r2SCAN run on nickel monosilicide [Pnma], substrate-free layer, 0.17 nm thick, parallel to the (010) plane, thickness 1 ML, temperature 300 K, current direction [001] (remark: not checked against measurements; as cut, the layer is separate chains rather than a bonded sheet; partly reconstructed from the ideal cut) finished: ballistic conductance per width (Fermi level shifted by -0.2 eV) = 3.13 G₀/nm, ballistic conductance per width (Fermi level shifted by -0.1 eV) = 2.56 G₀/nm, ballistic conductance per width (Fermi level shifted by +0.1 eV) = 1.25 G₀/nm, ballistic conductance per width (Fermi level shifted by +0.2 eV) = 0.884 G₀/nm
RPBE on rescaled r2SCAN geometries run on scandium trialuminide [Pm-3m], substrate-free layer, 1.89 nm thick, parallel to the (111) plane, slab of 8 atomic layers, ordered O adlayer (3.5 atoms/nm²) on the top surface, 300 K, transport along [1-21] (remark: not checked against measurements) finished: ballistic conductance per width = 8.31 G₀/nm, ballistic conductance per cross-sectional area = 0.337 ×10¹⁵ S/m², ratio to the bulk's ballistic conductance per area = 0.606, ratio to the bulk's conductivity (at the same constant relaxation time) = 0.338, ratio to the clean film's ballistic conductance (along the same crystal direction) = 0.905
PBEsol + non-self-consistent spin-orbit coupling on rescaled r2SCAN geometries run on AlPt [P213], substrate-free layer, 0.24 nm thick, parallel to the (100) plane, at 300 K, transport along the less conducting in-plane <100> axis, 2 atomic layers thick, two Al/Pt surfaces each cut 0.92 Å above the adjacent Al/Pt layer (remark: not checked against measurements) finished: ballistic conductance per width (Fermi level shifted by -0.2 eV) = 3.79 G₀/nm, ballistic conductance per width (Fermi level shifted by -0.1 eV) = 4.01 G₀/nm, ballistic conductance per width (Fermi level shifted by +0.1 eV) = 3.30 G₀/nm, ballistic conductance per width (Fermi level shifted by +0.2 eV) = 3.21 G₀/nm
RPBE on rescaled r2SCAN geometries run on Rh [Fm-3m], free-standing 0.94 nm thick (110) film, 7 atomic layers, 300 K, current along [1-10] (remark: not checked against measurements; functionals differ widely on its moments) finished: ballistic conductance per width = 22.1 G₀/nm, ballistic conductance per cross-sectional area = 1.79 ×10¹⁵ S/m², ratio to the bulk's ballistic conductance per area = 0.793, ratio to the bulk's conductivity (at the same constant relaxation time) = 0.578
RPBE on rescaled r2SCAN geometries run on copper [Fm-3m], substrate-free layer, 1.39 nm thick, parallel to the (110) plane, [001] transport, 11 ML slab, 300 K (remark: not checked against measurements) finished: ballistic conductance per width = 16.7 G₀/nm, ballistic conductance per cross-sectional area = 0.905 ×10¹⁵ S/m², ratio to the bulk's ballistic conductance per area = 0.861, ratio to the bulk's conductivity (at the same constant relaxation time) = 0.772
PBEsol on rescaled r2SCAN geometries run on cobalt disilicide [Fm-3m], substrate-free layer, 3.07 nm thick, parallel to the (111) plane, 30-atomic-layer slab, both surfaces Si-terminated, unrelaxed spacing of 0.77 Å to the subsurface Co layer, ordered F adlayer (8.2 atoms/nm²) on the top surface, T = 300 K, transport along [1-21] (remark: not checked against measurements) finished: ballistic conductance per width (Fermi level shifted by -0.2 eV) = 31.1 G₀/nm, ballistic conductance per width (Fermi level shifted by -0.1 eV) = 30.0 G₀/nm, ballistic conductance per width (Fermi level shifted by +0.1 eV) = 26.1 G₀/nm, ballistic conductance per width (Fermi level shifted by +0.2 eV) = 23.9 G₀/nm
r2SCAN run on gold [Fm-3m], substrate-free layer, 1.75 nm thick, parallel to the (110) plane, [1-10] transport, 12 ML slab, 300 K (remark: not checked against measurements) finished: ballistic conductance per width (Fermi level shifted by -0.2 eV) = 19.7 G₀/nm, ballistic conductance per width (Fermi level shifted by -0.1 eV) = 20.0 G₀/nm, ballistic conductance per width (Fermi level shifted by +0.1 eV) = 20.8 G₀/nm, ballistic conductance per width (Fermi level shifted by +0.2 eV) = 20.9 G₀/nm
PBEsol on rescaled r2SCAN geometries run on molybdenum [Im-3m], substrate-free layer, 1.1 nm thick, parallel to the (100) plane, slab of 7 atomic layers, ordered Cl adlayer (10.1 atoms/nm²) on the top surface, 300 K, transport along [011] (remark: not checked against measurements; the adsorbed atoms are so close that they probably repel and overlap) finished: ballistic conductance per width = 12.4 G₀/nm, ballistic conductance per cross-sectional area = 0.878 ×10¹⁵ S/m², ratio to the bulk's ballistic conductance per area = 0.711, ratio to the bulk's conductivity (at the same constant relaxation time) = 0.339
PBEsol + non-self-consistent spin-orbit coupling on rescaled r2SCAN geometries run on Ir [Fm-3m], free-standing 0.68 nm thick (110) film, 5 atomic layers, with 9.5 H atoms/nm² adsorbed in an ordered layer on the top face, 300 K, current along [1-10] (remark: not checked against measurements; functionals differ widely on its moments) finished: ballistic conductance per width (Fermi level shifted by -0.2 eV) = 10.8 G₀/nm, ballistic conductance per width (Fermi level shifted by -0.1 eV) = 12.0 G₀/nm, ballistic conductance per width (Fermi level shifted by +0.1 eV) = 12.7 G₀/nm, ballistic conductance per width (Fermi level shifted by +0.2 eV) = 12.9 G₀/nm
PBEsol + non-self-consistent spin-orbit coupling run on platinum [Fm-3m], substrate-free layer, 0.23 nm thick, parallel to the (111) plane, thickness 1 ML, temperature 300 K, current direction [1-21] (remark: not checked against measurements) finished: ballistic conductance per width = 6.41 G₀/nm, ballistic conductance per cross-sectional area = 2.20 ×10¹⁵ S/m², ratio to the bulk's ballistic conductance per area = 1.24, ratio to the bulk's conductivity (at the same constant relaxation time) = 1.16
RPBE on rescaled r2SCAN geometries run on molybdenum monophosphide [P-6m2], substrate-free layer, 0.84 nm thick, parallel to the (10-10) plane, 6-atomic-layer slab with inequivalent surfaces, ordered Cl overlayer adsorbed on the P-terminated top at a coverage of 9.7 atoms nm⁻², current in the [1-210] direction at 300 K (remark: not checked against measurements; the adsorbed atoms are so close that they probably repel and overlap) finished: ballistic conductance per width (Fermi level shifted by -0.2 eV) = 6.37 G₀/nm, ballistic conductance per width (Fermi level shifted by -0.1 eV) = 6.63 G₀/nm, ballistic conductance per width (Fermi level shifted by +0.1 eV) = 7.86 G₀/nm, ballistic conductance per width (Fermi level shifted by +0.2 eV) = 6.87 G₀/nm
r2SCAN run on metallic silver [Fm-3m], substrate-free layer, 1.23 nm thick, parallel to the (100) plane, [011] transport, 6 ML slab, 300 K (remark: not checked against measurements) finished: ballistic conductance per width = 13.6 G₀/nm, ballistic conductance per cross-sectional area = 0.854 ×10¹⁵ S/m², ratio to the bulk's ballistic conductance per area = 0.942, ratio to the bulk's conductivity (at the same constant relaxation time) = 0.893
r2SCAN run on ruthenium monoaluminide [Pm-3m], substrate-free layer, 0.78 nm thick, parallel to the (111) plane, 9 atomic layers thick, Al-terminated top and bottom, top side covered with 6.5 ordered H adatoms per nm², current in the [1-21] direction at 300 K (remark: not checked against measurements) finished: ballistic conductance per width = 5.79 G₀/nm, ballistic conductance per cross-sectional area = 0.579 ×10¹⁵ S/m², ratio to the bulk's ballistic conductance per area = 0.423, ratio to the bulk's conductivity (at the same constant relaxation time) = 0.265, ratio to the clean film's ballistic conductance (along the same crystal direction) = 1.16
r2SCAN run on copper dialuminide [I4/mcm], substrate-free layer, 0.57 nm thick, parallel to the (110) plane, 5-layer slab, Al-terminated on both sides, outermost Al–Al interlayer spacing 1.35 Å before relaxation, ordered O adlayer on the top surface at 4.9 atoms/nm², transport along [1-1-1] at 300 K (remark: not checked against measurements) finished: ballistic conductance per width (Fermi level shifted by -0.2 eV) = 1.76 G₀/nm, ballistic conductance per width (Fermi level shifted by -0.1 eV) = 1.89 G₀/nm, ballistic conductance per width (Fermi level shifted by +0.1 eV) = 3.57 G₀/nm, ballistic conductance per width (Fermi level shifted by +0.2 eV) = 4.27 G₀/nm
RPBE on rescaled r2SCAN geometries run on nickel monoaluminide [Pm-3m], substrate-free layer, 1.82 nm thick, parallel to the (110) plane, slab of 9 atomic layers, ordered O adlayer (8.6 atoms/nm²) on the top surface, 300 K, transport along [001] (remark: not checked against measurements) finished: ballistic conductance per width (Fermi level shifted by -0.2 eV) = 18.4 G₀/nm, ballistic conductance per width (Fermi level shifted by -0.1 eV) = 19.6 G₀/nm, ballistic conductance per width (Fermi level shifted by +0.1 eV) = 18.6 G₀/nm, ballistic conductance per width (Fermi level shifted by +0.2 eV) = 18.1 G₀/nm
PBEsol on rescaled r2SCAN geometries run on AlIr [Pm-3m], substrate-free layer, 0.64 nm thick, parallel to the (110) plane, slab of 3 atomic layers, ordered O adlayer (7.9 atoms/nm²) on the top surface, 300 K, transport along [1-10] (remark: not checked against measurements) finished: ballistic conductance per width (Fermi level shifted by -0.2 eV) = 3.98 G₀/nm, ballistic conductance per width (Fermi level shifted by -0.1 eV) = 4.12 G₀/nm, ballistic conductance per width (Fermi level shifted by +0.1 eV) = 3.75 G₀/nm, ballistic conductance per width (Fermi level shifted by +0.2 eV) = 3.59 G₀/nm